DFT results

At the PBEsol on HSE06 geometries level, F on O's site next to N on O's site in beta-Ga2O3 (C2/m) (charge +1, spin 1/2, on the O site with 3 Ga at a mean 1.91 Å and the O site with 3 Ga at a mean 1.87 Å, about C1 symmetry, nucleus: Ga with 4 O at 1.83 to 1.89 Å, 3.41 Å from the atom with the most spin) shows a quadrupole coupling eQVzz/h of ⁶⁹Ga of 19.0 MHz and a net spin on the atom (in its Voronoi cell) of -0.001 electrons. At the r2SCAN meta-GGA level, C on the Si site adjacent to C on the N site in β-Si3N4 (charge -1, Cs symmetry, local vibrational mode: the only one found about its light atoms, shared by the defect's C and C) (remark: further local modes may be missing) shows a harmonic wavenumber of 1481 cm-1 and a harmonic wavenumber (¹³C in place of ¹²C at both of the defect's C) of 1425 cm-1. According to r2SCAN+rVV10, a gain peak (mostly the O-H stretch of OH bonded to Ge) in the infrared difference spectrum (after less before, reacting groups only, field normal to the surface, 20 cm-1 line width) of the step H2O(g) → OH* + H* (at the two atoms of one dimer (bare Ge and bare Ge)) on otherwise H-covered Si(001)-2×1 (2.4 nm² cell) (remark: the product may have lower forms) has a harmonic wavenumber of 3780 cm-1. According to rev-vdW-DF2, CH3 over Ir(111) partly covered by a (2×2) O adlayer of one-quarter monolayer in fcc threefold hollows (molecular adsorption, coverage 0.98 nm⁻²) has a shortest bond from adsorbate C to surface Ir of 2.12 Å. According to transition-state theory on ωB97M-V//r2SCAN+rVV10 with a CCSD(T) cluster correction, the etch step (*CH2)(*O)2SiF + HCl(g) → (*O)2SiClF + *CH3 (HCl breaking the Si-C back bond; CH2 in place of one of the site's O neighbours) on α-cristobalite SiO2(101) with 4.9 Q3 silanols per nm² (surface unit cell of 1.63 nm²) (remark: r2SCAN+rVV10 missed its lab check on barriers) has a log10 of the rate of crossing the barrier in s⁻¹ (from the gas at 1 Torr, per free site, 25 °C) of -34.8, a log10 of the rate of crossing the barrier in s⁻¹ (from the gas at 1 Torr, per free site, 250 °C) of -18.7, a log10 of the rate of crossing the barrier in s⁻¹ (from the gas at 1 Torr, per free site, 600 °C) of -10.1, a log10 of the rate constant of crossing the barrier in s⁻¹ (from the adsorbed state, 25 °C) of -31.5, a log10 of the rate constant of crossing the barrier in s⁻¹ (from the adsorbed state, 250 °C) of -12.7 and a log10 of the rate constant of crossing the barrier in s⁻¹ (from the adsorbed state, 600 °C) of -2.7. At the rev-vdW-DF2 level, the elementary step NH2* + * → NH* + H* on Mo(321) (remark: not checked against measurements) shows a reaction energy (each species adsorbed separately) of -0.40 eV. At the HSE06 (partly with r2SCAN force constants) + T-matrix and Boltzmann transport level, Mo on Si's site in 3C-SiC (F-43m) (charge +2, no free-carrier scattering) (remark: the same calculation in r2SCAN missed its lab check on dopants that give free carriers; the defect's scattering is probably a little low; may not be converged in the phonon mesh; from a small supercell, whose images affect the defect strongly) shows a threshold defect concentration (lowering the lattice thermal conductivity at 300 K by 10%) of 2.1e+18 cm⁻³ and a threshold defect concentration (lowering the lattice thermal conductivity at 300 K by 50%) of 4.6e+19 cm⁻³. According to r2SCAN+rVV10, a C atom (bonded to H, 2 C and Hf; one of 5 alike) of intact adsorbed HfCp2Me2 on adsorbate-free Ru (0001) facet (adsorbed at an areal density of 0.99/nm²) (remark: at best metastable, as a reacted form is lower) has a bond length C-H of 1.08 Å, a bond length C-C of 1.41 Å, a bond length C-Hf of 2.51 Å and a height above the adsorbate-free surface's top heavy atom of 5.9 Å. At the r2SCAN + T-matrix and Boltzmann transport level, O on the P site in zinc blende AlP (#216) (RTA at 300 K, 1×10²⁰ cm⁻³ defects in the -1 charge state, O displaced from the lattice site on relaxation, without phonon–carrier scattering) (remark: this method missed its lab check on dopants that give free carriers; the defect's scattering is probably a little low) shows a phonon frequency (below which 50% of the heat is carried) of 2.2 THz and a phonon mean free path (below which 50% of the heat is carried) of 330 nm. At the r2SCAN meta-GGA level, a free-standing 1.19 nm thick (101) film of MoSi2 (I4/mmm) (12 atomic layers, both faces Si-terminated and cut 0.99 Å above the next Mo layer, 300 K, current along [010], by projection on atomic spheres) shows a share of the ballistic conductance (layer 1 from the top, Si) of 4.7 %, a share of the ballistic conductance (layer 2 from the top, Mo) of 28.0 %, a share of the ballistic conductance (layer 3 from the top, Si) of 1.2 %, a share of the ballistic conductance (layer 4 from the top, Si) of 1.4 %, a share of the ballistic conductance (layer 5 from the top, Mo) of 13.9 % and a share of the ballistic conductance (layer 6 from the top, Si) of 0.9 %. According to HSE06+rVV10 on r2SCAN+rVV10 geometries, Ag single atom on pristine InSe monolayer, free-standing (as-landed position, N_sheet = 64 with PBC) (remark: the spin state depends on the k-mesh) has a highest filled level relative to the vacuum (on the atom's side) of -4.32 eV and a lowest empty level relative to the vacuum (on the atom's side) of -4.05 eV. According to r2SCAN+rVV10, a surface Ru atom (bonded to 6 Al and 4 Ru, and to Cl of the adsorbate; level with the adsorbate-free surface's top heavy atom; one of 3 alike) beside reacted SiCl4 (split into Cl2Si (on Ru) and 2 × Cl (on Al and Ru)) on RuAl(110) (clean surface) (adsorbed at an areal density of 1.00/nm²) (remark: other products may be lower) has a shortest bond length Ru-Al of 2.52 Å, a longest bond length Ru-Al of 2.65 Å, a shortest bond length Ru-Ru of 2.92 Å, a longest bond length Ru-Ru of 3.03 Å and a bond length Ru-Cl (to the adsorbate) of 2.47 Å. At the r2SCAN meta-GGA level, a Zn atom (neighbours O at 1.92, 2.00 and 2.02 Å; H at 1.61 Å; nearest metal Zn at 2.88 Å; 1.61 Å from the defect) at interstitial H (charge -1; as H on metal; nearest metals Zn at 1.6 Å, Zn at 1.6 Å, In at 2.7 Å, Zn at 3.1 Å and Zn at 3.2 Å) in amorphous In-Ga-Zn oxide (In:Ga:Zn = 1:3:6) (remark: such values missed their lab check; a learned potential made the glass; usually not the lowest form at this charge; includes a lasting rearrangement of the glass) shows a quadrupole coupling C_Q of ⁶⁷Zn of 10.8 MHz and a field-gradient asymmetry η of 0.87. According to B2GP-PLYP-D3(BJ)//ωB97X-D3(BJ), gaseous MoCp(CO)2(NO) (name: dicarbonyl(cyclopentadienyl)(nitrosyl)molybdenum) (remark: not checked against measurements) has a vertical electron affinity of -0.23 eV. At the RPBE level, a Si dangling bond (backed by three Si, a centre of the Pb family) near the interface of SiO2/Si(110) (0.9 Å into the Si from interface 1, total charge 0, reaction: Si• + H2O → Si-OH + H) (remark: one path at one site in one model; the bonds that change differ from those named; the released atom ends up bonded, not free; not checked against measurements) shows a reverse barrier of 0.88 eV. According to r2SCAN+rVV10, amorphous HfO2 after Cl-for-OH substitution at 6.7 nm⁻², from an initial OH coverage of 6.7 nm⁻² (surface unit cell of 1.20 nm²) (remark: a rebuilt layer, which a real surface needn't reach; from a provisional projection; one patch of a glass that a learned potential made) has a mean Cl-Hf ICOHP (added Cl bonded to 2 Hf) of -3.42 eV and a mean Cl-Hf bond order ICOBI (added Cl bonded to 2 Hf) of 0.51.